With r²SCAN+rVV10, we obtain for tetragonal (P42/nmc) HfO2 with Fe on 6.25% of the cation sites and compensating vacancies on 1.56% of the O sites (stress-free, one quasi-random Hf30Fe2O63 cell) (remark: the tetragonal cell is distorted, and is tetragonal only on average) a mean net Bader charge of Fe of 1.83 e, a mean net Bader charge of Hf of 2.73 e and a mean net Bader charge of O of -1.36 e.

With harmonic transition-state theory on rev-vdW-DF2, we obtain for *CH3NC(CH3)NCH2 + *O → *CH3NC(CH3)NCH + *OH on Ru(10-15) (remark: this method missed its lab check on barriers) a log10 of the site-normalized forward rate constant in s⁻¹ at unit coverages, 200 °C of -3.8, a log10 of the site-normalized forward rate constant in s⁻¹ at unit coverages, 300 °C of -0.8, a log10 of the site-normalized forward rate constant in s⁻¹ at unit coverages, 400 °C of 1.2 and a log10(k_rev/s⁻¹) at 300 °C, per site at unit coverages of 2.1.

Calculations on dissociative electron attachment to gas-phase SiFClBr yielding SiClBr⁻ + F with PBE0-D3(BJ)//ωB97X-D3(BJ) (remark: not checked against measurements) yield a thermodynamic threshold (T = 0 K) of 3.20 eV.

Calculations on the gas-phase dissociative electron attachment e⁻ + MeCN → CN⁻ + CH3 (parent molecule: acetonitrile) with r²SCAN-D4//ωB97X-D3(BJ) (remark: not checked against measurements) yield a thermodynamic threshold (T = 0 K) of 1.30 eV.

With r²SCAN + T-matrix and Boltzmann transport, we obtain for Be incorporated on the Al sublattice in alpha-aluminium oxide (q = +3, Be relaxed off-site, no electron–phonon scattering, defect density 1e20 cm⁻³, isotropic average) (remark: this method missed its lab check on dopants that give free carriers; the defect's scattering is probably a little low) a kL (T = 300 K, boundary scattering length 20 nm) of 10.4 W/m-K, a kL (T = 300 K, boundary scattering length 100 nm) of 16.2 W/m-K and a kL (T = 300 K, boundary scattering length 1000 nm) of 23.9 W/m-K.

Calculations on the bromine–zirconium neutral-atom pair in isolation (lowest electronic state found, relative to the separated-atom limit) with scalar-relativistic Hartree-Fock (remark: not checked against measurements) yield a pair interaction energy at an interatomic distance of 0.7 Å of 682.3 eV, a pair interaction energy at an interatomic distance of 0.8 Å of 426.5 eV, a pair interaction energy at an interatomic distance of 0.9 Å of 279.1 eV, a pair interaction energy at an interatomic distance of 1 Å of 186.4 eV, a pair interaction energy at an interatomic distance of 1.1 Å of 125.8 eV and a pair interaction energy at an interatomic distance of 1.2 Å of 84.99 eV.

Calculations on an ordered monolayer of the carboxylic acid C7H6O2 (R-COOH → RCOO* + ½ H2, R = phenyl) on Co(0001) (clean surface) (3.81 × 10¹⁴ molecules/cm², 2 per cell) with rev-vdW-DF2 (remark: not checked against measurements; uncertain by about 0.2 μB) yield an adsorption-induced change in the spin magnetic moment of the ferromagnetic slab of -0.1 μB per molecule.

Calculations on a surface Ru atom (bonded to 6 Al and 4 Ru, and to C and O of the adsorbate; 0.1 Å above the adsorbate-free surface's top heavy atom) beside intact adsorbed EtCOOH on bare RuAl(110) (coverage 1.00 per nm²) with RPBE ΔSCF on r²SCAN+rVV10 geometries (remark: its lab check passed, but had no case like this; its calibration, in a metal, may not carry over) yield an EB(Ru 3d5/2) (EF = 0, calibrated to one experimental line) of 279.16 eV.

Calculations on Ru(C6H6) adsorbate on Ru/Si-terminated RuSi(110) in the CsCl structure with r²SCAN+rVV10//rev-vdW-DF2 (remark: the same calculation in rev-vdW-DF2 missed its lab check) yield a formation energy w.r.t. Ru(s) + CH4(g) + H2(g) of 6.44 eV.

With PBEsol, we obtain for an isolated Mo adatom on Mo(211) (remark: the same calculation in r2SCAN+rVV10 missed its lab check on metal adatoms) a ΔE_ads from the free atom (negative = exothermic) of -6.237 eV.

With scalar-relativistic r²SCAN, we obtain for the sulfur–vanadium neutral-atom pair in isolation (lowest of the calculated electronic states) an E(HOMO) at a distance of 0.2 Å of -5.37 eV, an E(HOMO) at a distance of 0.25 Å of -1.63 eV, an E(HOMO) at a distance of 0.3 Å of -4.82 eV, an E(HOMO) at a distance of 0.35 Å of -4.66 eV, an E(HOMO) at a distance of 0.4 Å of -4.86 eV and an E(HOMO) at a distance of 0.45 Å of -3.47 eV.

With B2GP-PLYP-D3(BJ)//ωB97X-D3(BJ), we obtain for the gas-phase dissociation SiF3(NEt2) → SiF3 + NEt2 (remark: not checked against measurements) a bond dissociation energy at 0 K of 4.50 eV.

Calculations on the fluorine–silicon neutral-atom pair in isolation (lowest-energy spin-unrestricted solution found) with scalar-relativistic r²SCAN yield an excess of α over β electrons at an interatomic distance of 0.8 Å of 1, an excess of α over β electrons at an interatomic distance of 0.9 Å of 1, an excess of α over β electrons at an interatomic distance of 1 Å of 1, an excess of α over β electrons at an interatomic distance of 1.1 Å of 1, an excess of α over β electrons at an interatomic distance of 1.2 Å of 1 and an excess of α over β electrons at an interatomic distance of 1.3 Å of 1.

Calculations on ZrTi2H4 (space group Fd-3m) (r2SCAN-optimized geometry) with LAK + Boltzmann transport with a constant mean free path (remark: the same calculation in r2SCAN missed its lab check; its Fermi surface is small, so slight doping could change this greatly) yield a Hall carrier concentration nH at 295 K (from the magnitude of the mean RH) of 0.0726 ×10²² cm⁻³ and a μH(295 K) per nm of mean free path of 3.39 cm²/Vs.

With RPBE//rev-vdW-DF2, we obtain for the surface dissociation step CH2CHCHCCCH2* + * → CH2CCCHCHCH* + H* on Al/Ir-terminated IrAl(110) an activation energy (Ea) relative to the adsorbed reactant state of 0.72 eV and a transition-state level on the energy profile, with the gas-phase reactant as zero of -1.12 eV.

Calculations on the dissociation of gaseous Fe(CO)3(NH3) into Fe(CO)2(NH3) and CO with B2GP-PLYP-D3(BJ)//ωB97X-D3(BJ) (remark: not checked against measurements; spin-contaminated) yield a bond dissociation energy at 0 K of 1.98 eV.

Calculations on the gas-phase dissociation IrCl(PF3) → Ir(PF3) + Cl with r²SCAN-D4//ωB97X-D3(BJ) (remark: not checked against measurements) yield a bond dissociation energy at 0 K of 3.50 eV.

With r²SCAN-D4//ωB97X-D3(BJ), we obtain for gaseous PdOCl⁺ (triplet, cation of: chlorooxopalladium) an electronic energy of the quintet relative to the triplet of 0.35 eV.

With PBEsol, we obtain for substitutional H at the O site in an amorphous HfO2 stack between TiN(001) electrodes with 5.2 extra O/nm² (2.6 Å from the outermost atomic plane of the electrode at interface 1, coordinated by 1 Hf and 1 Ti, 8.6×10¹³ cm⁻²) (remark: one site in one model; the defect moves or rebonds away from this site) a defect-induced gain in Bader electrons of the electrode of 1.07 and a Bader charge on H of 0.59 e.

Calculations on the aqueous conversion of [Ga(S2O3)(H2O)5]⁺ (octahedral, singlet, ligand bound by 1 S) to [Ga(S2O3)(H2O)4]⁺ (octahedral, singlet, ligand bound by 1 S and 1 sulfuryl O) (balanced by liquid water; ligand, in any protonation state: thiosulfate) with ωB97M-V/SMD//B3LYP-D4 with no outer waters (remark: not checked against measurements) yield a standard Gibbs energy change (ΔG°, 25 °C) of 3.3 kJ/mol.

Calculations on SiBr3I_ads → SiBr3_ads + I_ads on silicon-terminated Mo3Si(110) with RPBE//rev-vdW-DF2 (remark: DFT didn't follow the whole path) yield a transition-state level on the energy profile, with the gas-phase reactant as zero of 0.35 eV.

Calculations on a freestanding Hf0.5Zr0.5O2 membrane with (001) faces and 2 cation layers, derived from the tetragonal P42/nmc polymorph (2 H2O adsorbed on each side of the slab per 26 Å² cell, Hf and Zr on alternating planes, indexed to a 3.6 × 3.6 × 5.2 Å bulk cell) with r²SCAN+rVV10 (remark: not checked against measurements; the film left that phase as it relaxed, and what it became depends on the search; sensitive to the arrangement of H) yield an absolute value of the vacuum-level discontinuity across the film of 0.01 eV.

With LDA, we obtain for CaTiO3 (perovskite) (P21/m phase, (001) film, biaxial strain of -1%, a ≤ b in pseudocubic notation) (remark: the same calculation in PBEsol on the r2SCAN+rVV10 structure missed its lab check) an a-axis high-frequency permittivity ε∞ of 6.30, an ε∞ (E ∥ b) of 6.30 and an electronic (ion-clamped) permittivity along c of 6.27.

Calculations on antipolar orthorhombic (Pbca) Hf0.5Zr0.5O2 with Mg on 3.12% of the cation sites and compensating vacancies on 1.56% of the O sites (clamped to the polar phase's (001) plane at -2% biaxial strain, in its own lowest orientation, one quasi-random Zr16Hf15MgO63 cell) with r2SCAN (remark: not checked against measurements) yield an energy relative to the polar orthorhombic Pca2_1 film of -40.1 meV per formula unit.